DFT results

the product complex of the gas-phase reaction Si(CH3)3(NHSi(CH3)3) + Si(OH)(OSiH3)3 → Si(CH3)3(OSi(OSiH3)3) + Si(CH3)3(NH2), singlet; second reactant: a molecular model of a lone silanol; surface modeled: silica by ωB97X-D3(BJ) => r_Si–N (bond cleaved in the reaction) 4.16 Å, bond order (Mayer) of the Si–N bond broken on going from reactants to products 0.00, r_H–O (bond cleaved in the reaction) 2.15 Å, bond order (Mayer) of the H–O bond broken on going from reactants to products 0.03, Si–O distance (bond formed in the reaction) 1.66 Å, Mayer bond order of the Si–O bond formed in the reaction 1.00
gas-phase reaction Si2H6 + NH3 → SiH2(SiH3)(NH2) + H2 by r²SCAN-D4//PBE0-D3(BJ) (remark: not checked against measurements; the barrier from the reactants' complex may be much higher) => apparent enthalpy barrier of the single step at 298 K, relative to infinitely separated reactants 146.3 kJ mol⁻¹
isolated neutral Ti–Mn diatomic system, lowest electronic state found, relative to the separated-atom limit by scalar-relativistic MP2 (remark: not checked against measurements) => pair potential V(r) at r = 0.6 Å 527.1 eV, pair potential V(r) at r = 0.7 Å 277.4 eV, pair potential V(r) at r = 0.8 Å 151.1 eV, pair potential V(r) at r = 0.9 Å 83.97 eV
diamond cubic Si [Fd-3m], N on Si's site next to interstitial F, charge 0, C1 but nearly Cs symmetry, atom: the defect's N, with 3 Si as neighbours by r²SCAN => on-site force constant along the stiffest axis (all other atoms fixed) 20.0 eV/Å², middle eigenvalue of the on-site force-constant matrix with all other atoms held fixed 19.0 eV/Å², smallest eigenvalue of the on-site force-constant matrix with all other atoms held fixed 9.60 eV/Å²
clean W(110), F atom (bonded to W of the surface; one of 2 alike) of reacted SF6 (split into FS (on W) and 5 × F (on W)), θ = 0.88 nm⁻² by RPBE ΔSCF on r²SCAN+rVV10 geometries (remark: not checked against measurements; other products may be lower) => ΔBE(F 1s) vs. F bonded to S in SF6(g) (adsorbate-free surface work function Φ added) -6.33 eV
SiO2 on Si(001) under 1.5% biaxial compression, Si atom (bonded to 4 Si at 2.33 to 2.34 Å; 8.9 Å into the Si from the interface) in a stack by HSE06 (remark: one small model of the interface) => Si IAO charge (ground state) 0.00 e
elemental tantalum [Im-3m, #229], niobium on a tantalum site at a coherent twin boundary (CTB) on (112), after a lateral shift from the ideal structure by r²SCAN (remark: not checked against measurements) => ΔE_seg (site adjacent to the fault plane, nearest position, negative = segregation favored) 0.050 eV, E_seg at the most stable site near the fault, negative for binding -0.042 eV
a-SiO2 surface at a coverage of 4.1 Si-CH3 nm⁻², etch step (*O)2Si(CH3)2 + HF(g) → (*O)SiF(CH3)2 + *OH (HF breaking the Si-O back bond), reacting Si: initial d(Si-O) = 1.64, 1.65 Å, d(Si-C) = 1.84, 1.85 Å, 1.65 Å bond broken, 1.45 nm² supercell by r²SCAN+rVV10 (remark: may include the release of crowding strain; one patch of a glass that a learned potential made; one site of one small amorphous model) => change in outward dipole moment per cell from the initial surface to the adsorbed products -0.15 e Å
amorphous indium gallium zinc oxide with an atomic ratio of In:Ga:Zn = 10:1:1, In atom (bonded to 5 O at 2.05 to 2.16 Å), melt-quench model no. 1, without defects by r²SCAN (remark: such values missed their lab check, which had only other elements; a learned potential made the glass) => quadrupole coupling constant C_Q of ¹¹⁵In -204 MHz, quadrupole asymmetry parameter η 0.86
La3Te4 [I-43d, #220] by r²SCAN (remark: without dispersion, so weakly bound layers or chains may lie too far apart) => unit-cell parameter a 9.719 Å; vs experiment: a = 9.621 Å (Th3P4 type)
amorphous Si3N4 with 4.3 NH2 and 4.3 NH per nm², diethyl disulfide adsorbed, 1.16 nm² cell by r²SCAN+rVV10 (remark: not checked against measurements; one patch of a glass that a learned potential made; the slab has a lower form) => molecular ΔE_ads (negative for binding) -0.73 eV
Os2Al3 [I4/mmm], Al on Os's site by r²SCAN + defect scattering theory (remark: not checked against measurements; spin-orbit coupling would change it) => orientationally averaged specific residual resistivity (dilute limit) 54.2 μΩ cm per at.%, dilute-limit defect resistivity per at.% for current along a 28.7 μΩ cm per at.%, out-of-plane (c-axis) residual resistivity per at.%, dilute limit 105 μΩ cm per at.%
the reaction AlHCl2* → AlHCl* + Cl* on Cu(111) by r²SCAN+rVV10//rev-vdW-DF2 (remark: this method puts whole depositions too far uphill) => surface reaction energy ΔE, each adsorbate in its own cell 0.19 eV
CH2CHC(O)CHCHCHCH on Ni(111) by RPBE//rev-vdW-DF2 (remark: the same calculation in rev-vdW-DF2 missed its lab check; close to its periodic image, so may depend on the cell's size) => E_f [CH4(g)/H2O(g)/H2(g) reference] 9.84 eV
decomposition of Mo(OH)Cl4* into MoOCl4* and H* over the Mo/Si-terminated (110) facet of MoSi2 in its tetragonal phase by optB88-vdW//rev-vdW-DF2 (remark: this method puts whole depositions too far uphill) => surface reaction energy ΔE, each adsorbate in its own cell 0.05 eV
isolated neutral N–In diatomic system, lowest electronic state found, relative to the separated-atom limit by scalar-relativistic MP2 (remark: not checked against measurements) => pair potential V(r) at r = 0.45 Å 966.6 eV, pair potential V(r) at r = 0.5 Å 715.7 eV, pair potential V(r) at r = 0.6 Å 396.4 eV, pair potential V(r) at r = 0.7 Å 227.7 eV, pair potential V(r) at r = 0.8 Å 136.0 eV, pair potential V(r) at r = 0.9 Å 83.54 eV
reaction 3 MoH2Cp2(g) + 1/3 Si3H8(g) → Mo3Si(s) + 6 CpH(g) + 4/3 H2(g) by RPBE//rev-vdW-DF2 (remark: this method missed its lab check, putting depositions too far uphill) => electronic contribution to the reaction energy -1.67 eV, free energy of reaction, ΔGr, at 200 °C and a partial pressure of 1 bar for each gas -4.53 eV, free energy of reaction, ΔGr, at 300 °C and a partial pressure of 1 bar for each gas -5.15 eV, free energy of reaction, ΔGr, at 400 °C and a partial pressure of 1 bar for each gas -5.76 eV
Al adatom on free-standing graphene with a divacancy by rev-vdW-DF2 on r²SCAN+rVV10 geometries (remark: the same calculation in r2SCAN+rVV10 missed its lab check) => −ΔE_ads at the most stable site, relative to the free atom 4.90 eV, ETS (through-sheet penetration, free atom = 0) -1.83 eV, energy at the most stable site relative to an adatom on the pristine sheet -3.76 eV, ΔETS for passing through the sheet (ref. adatom on pristine sheet) -0.68 eV
the aqueous cleavage of the Si-Si bond of Si(SiH3)F2-SiH3 (a cluster model of silicon) by HF, 6 further explicit waters, etchant at 1 mol/L, associative path by r²SCAN-D4/SMD//B3LYP-D4 (remark: this method missed its lab check; the change with temperature is unreliable; B3LYP-D4 and ωB97M-V disagree, so the saddle may be misplaced) => common logarithm of the transition-state theory (TST) rate per bond per second in 1 molar etchant at 80 °C 0.2
aqueous reaction Si(NH2)F2-NHSiH3 + F⁻ (Si–N cleavage, SiN_x cluster model), 3 additional explicit water molecules, 1 M etchant, associative mechanism by ωB97M-V/SMD//B3LYP-D4 (remark: this method missed its lab check; ωB97M-V's Si-N barriers are far below those from measured etch rates) => activation free energy at 25 °C (largest rise from the reactants or any earlier minimum, on or off the pathway) 62.0 kJ mol⁻¹, common logarithm of the transition-state theory (TST) rate per bond per second in 1 molar etchant at 25 °C 1.9, log10 of the dilute-limit bimolecular TST rate constant per bond in M⁻¹ s⁻¹ at 25 °C 3.6
loss of one Cl atom from adsorbed SiCl4 to the surface, forming SiCl3* and Cl*, on Si-terminated TaSi2(10-12) by optB88-vdW//rev-vdW-DF2 (remark: not checked against measurements) => surface reaction energy ΔE, each adsorbate in its own cell -0.98 eV
substitutional hydrogen on an oxygen site, H_O, in amorphous indium tin zinc oxide (In:Sn:Zn = 3:1:2), avg. over sites by HISS (remark: a learned potential made the glass; not checked against measurements; in r2SCAN it would probably ionise first at some sites) => Ea,min of the single hop from H on metal to hydroxyl, q = +1 1.38 eV, lowest barrier for a single H hop between metal atoms, charge state +1 1.61 eV
the reaction TaF* + H* → Ta* + HF* on N-terminated ε-TaN(10-11) by harmonic transition-state theory on r²SCAN+rVV10//rev-vdW-DF2 (remark: the same calculation in rev-vdW-DF2 missed its lab check on barriers; freeing the products takes more than this barrier; a reactant or product has no intact minimum) => 200 °C forward rate constant per site at unit coverages, log10(k/s⁻¹) -27.2, 300 °C forward rate constant per site at unit coverages, log10(k/s⁻¹) -20.1, 400 °C forward rate constant per site at unit coverages, log10(k/s⁻¹) -15.0
hafnium(III) nitride [Fm-3m, #225], oxygen trapped by the nitrogen vacancy, O neighboring 6 Hf, incl. N vacancy formation, μ_O from O2(g), μ_N from pure N by PBEsol on rescaled r²SCAN geometries (remark: not checked against measurements) => solution energy without ZPE correction -0.92 eV, solution energy with zero-point vibrational energy (ZPVE) evaluated at the r2SCAN level -0.90 eV
wurtzite gallium mononitride, V_N–O_N, charge 0, atom: O with 4 Ga at 1.93 to 2.20 Å, part of the defect by r²SCAN ΔSCF (remark: such values missed their lab check) => O 1s binding energy minus that of oxygen substituting for nitrogen in charge state +1 -1.08 eV, O 1s initial-state CLS vs. O_N (q = +1) -0.99 eV, final-state contribution to the O 1s core-level shift relative to O on the N site in charge state +1 -0.09 eV
tetragonal KNbO3(001) film (space group P4mm) between two short-circuited LaO-terminated LaNiO3(001) electrodes, thickness 17 cation planes, terminated by NbO2, LaNiO3 in the cubic perovskite structure strained to match the ferroelectric, abrupt junctions, single-domain state by spin-polarized r²SCAN+rVV10 on geometries relaxed without spin (remark: the same calculation in r2SCAN+rVV10 missed its lab check; sensitive to the k-mesh; carriers spilled into the film in r2SCAN+rVV10, so barriers and fields reflect a pinned band edge, not the interface; rough, as the potential in the film isn't linear; includes any change in the interface's bonding) => ΔΦB for electrons (P away from electrode − P toward electrode) 0.02 eV
amorphous In-Zn oxide (In:Zn = 1:3), O atom (neighbours Zn at 1.84 Å (which has 3 O), Zn at 1.92 Å (4 O), Zn at 2.01 Å (4 O), Zn at 2.12 Å (5 O); 2.83 Å from the defect) at an O vacancy (charge +2; the missing O was bonded to 2 In and 1 Zn; nearest metals In at 2.3 Å, Zn at 2.3 Å, In at 2.7 Å, Zn at 2.8 Å and Zn at 2.9 Å), 1 eV broadening, energy scale calibrated to ZnO's measured peak by LAK with a full core hole on r²SCAN geometries (remark: such values missed their lab check; a learned potential made the glass) => X-ray absorption onset E_onset at the O K edge (0.25 Mb criterion) 531.49 eV, center of mass of the O K-edge XAS spectrum between 528 and 548 eV 538.57 eV, energy of the 1st of 4 peaks in the oxygen K-edge X-ray absorption spectrum 534.6 eV, absorption peak position E_peak at the O K edge (peak 2 of 4) 537.0 eV, O K-edge XAS peak energy E_peak (3rd of 4) 538.7 eV, O K-edge XANES peak energy (peak 4 of 4) 541.8 eV
reaction Ti(N(CH3)2)2* + H* → Ti(N(CH3)2)* + HN(CH3)2* on Al-terminated Al3Ti(110) by rev-vdW-DF2 (remark: the saddle is only one stage's, and another may be higher; DFT didn't follow the whole path) => transition-state Ti–N bond length for the bond being broken 2.96 Å, r(N···H) of the newly forming bond in the transition structure 1.03 Å, magnitude of the imaginary vibrational wavenumber at the saddle point, slab kept rigid 107 cm^-1, net Bader charge of the adsorbate at the transition state 0.40 e, change in forward activation energy on including zero-point energy 0.13 eV
gas-phase dissociative electron attachment e⁻ + SiMe2Cl2 → SiMeCl2 + CH3⁻ by PBE0-D3(BJ)//ωB97X-D3(BJ) (remark: not checked against measurements) => reaction threshold energy from thermochemistry at 0 K 3.91 eV
dipolar dissociation (DD) channel e⁻ + ReOF3 → F⁻ + [ReOF2]⁺ + e⁻ (gas phase) by ωB97M-V//ωB97X-D3(BJ) (remark: not checked against measurements; a ground state's spin is unsure) => reaction threshold energy from thermochemistry at 0 K 10.40 eV
amorphous HfF4 model, reaction Hf* + 4 F* + NH3(g) → Hf vacancy + HfF4(NH3)(g) at a top Hf atom (originally bonded to 6 F), surface area of 1.39 nm² per cell by r²SCAN+rVV10 (remark: not checked against measurements; one site of one small amorphous model) => overall reaction energy, normalized per atom removed 1.87 eV
a free-standing (001) film of 6 cation layers cut from polar orthorhombic (Pca21) Hf0.5Zr0.5O2, polar axis c, Hf and Zr in alternate planes, with 1 H2O taken up on each face and 1 × (H⁺ taken off on the positive face and H⁺ added on the negative face) per 26 Å² cell by r²SCAN+rVV10 (remark: not checked against measurements) => surface stress along the 5.04 Å cell edge (tensile positive) 0.89 N/m, surface stress perpendicular to the 5.04 Å cell edge (tensile positive) -0.48 N/m, magnitude of the surface shear stress along the 5.04 Å cell edge 2.24 N/m